formula, symmetry, system, theory, remark, result, measured
TiFe2Cr, P4/mmm, -, DFT-PBEsol, without LO-TO splitting, highest zone-center phonon frequency 317 cm-1, -
InB3N4, Cm, "+1% biaxial strain in the (001) plane, other dimensions held", DFT-r2SCAN, -, "energy relative to the unstrained cell 3.600 meV/atom; mean in-plane stress, positive in tension 7.039 GPa", -
Ga2AsSb, P-4m2, -, DFT-HSE06, -, calculated smallest direct gap 0.804 eV, "GaAs0.5Sb0.5 (alloy, F-43m): band gap = 0.81 eV"
Ti4ZrN4, "I4/m, tetragonal", -1.5% biaxial strain in the (001) plane, DFT-r2SCAN, -, "density of states within about 0.2 eV of the Fermi level 0.481 states/eV per atom; energy relative to the unstrained cell 7.914 meV/atom; mean in-plane stress, positive in tension -7.822 GPa", -
CuPt-ordered In0.5Ga0.5P, -, -, DFT-r2SCAN, -, density 4.458 g/cm³; mean distance to the nearest neighbour 2.409 Å; lattice constant a 4.013 Å; lattice constant c 19.75 Å; shortest distance from Ga to another atom 2.352 Å, -
RhB (rhodium monoboride), "P-6m2, hexagonal", -, DFT-PBEsol, -, volume 10.2 Å³/atom, -
YNiAgZn, "R3m, rhombohedral", -, SevenNet-l3i5 (machine-learned potential), -, volume 18.7 Å³/atom, -
AsNbO4, "Cmc21, orthorhombic", -, DFT-HSE06, -, calculated band gap 3.41 eV, -
Mo2TaSi3, "Amm2, orthorhombic", -, DFT-HSE06, -, density of states within about 0.2 eV of the Fermi level 0.368 states/eV per atom, -
perovskite potassium metatantalate, -, +2% uniaxial strain along [111], GLLB-SC, -, calculated band gap 4.38 eV, "unstrained KTaO3 (perovskite, Pm-3m): band gap = 3.6 eV"
ScB4N5, "I-4m2, tetragonal", -, MS-PBEl, -, volume 7.3 Å³/atom, -
TiRh2, "P63/mmc, hexagonal", -, DFT-PBEsol, -, formation energy -0.69 eV/atom, -
AgLaSn, P63/mmc, on the lattice of MgLaSn, PBEsol+SOC, -, density of states within about 0.2 eV of the Fermi level 0.565 states/eV per atom, -
Ba2Sc2O5, "P4/mmm, tetragonal", at 6 GPa, DFT-HSE06, -, lattice constant a 4.082 Å; lattice constant c 8.042 Å; density 5.510 g/cm³; mean distance to the nearest neighbour 2.185 Å; shortest distance from Ba to its first shell of neighbours 2.697 Å; longest distance from Ba to its first shell of neighbours 3.044 Å, -
RbMgAsBr6, "P312, trigonal", -, DFT-PBEsol, -, shear modulus (Hill average) 6.19 GPa; Young's modulus (Hill average) 16.25 GPa; elastic constant C11 30.31 GPa; elastic constant C12 13.18 GPa; elastic constant C13 10.00 GPa; elastic constant C33 14.30 GPa, -
VTi3C2N2, "P4/mmm, tetragonal", -, DFT (LDA), -, density of states within about 0.2 eV of the Fermi level 0.429 states/eV per atom, -
Pd2Cd5Ag, "Cmmm, orthorhombic", -, DFT-PBEsol, without LO-TO splitting, highest zone-center phonon frequency 177 cm-1, -
H4SnNCl3, "R3, rhombohedral", -, GAM, -, calculated smallest direct gap 2.857 eV, -
Au2SrSnCl6, "R-3, rhombohedral", -, MACE-MPA-0 (machine-learned potential), doubtful: it relaxed to a cell whose proportions differ from the given one's by over 8%, volume 31.3 Å³/atom, -
zircon-type ScVO4, I41/amd, at 6 GPa, DFT-PBEsol, -, lowest optical phonon at the zone centre (negative if imaginary) 58.14 cm⁻¹; mean electronic relative permittivity 5.160; long-wavelength refractive index (mean over directions) 2.272; birefringence (extraordinary less ordinary index) 0.201, -
Ge2In2S5, P-3m1, -, DFT-HSE06, doubtful: it includes the strain energy of another functional's geometry, formation energy -0.39 eV/atom, -
CrNiSe2, "P-31m, trigonal", -, DFT-PBEsol, not the ground state, transverse speed of sound in a polycrystal 2.002 km/s; elastic Debye temperature 267.7 K, -
V4SiC2P, P-6m2, -, DFT-PBEsol, -, formation energy -0.71 eV/atom, -
Sn2Pb3Se6, "C2, monoclinic", on the lattice of Sn2Ge3Se6, DFT-HSE06, -, calculated band gap 0.00 eV, -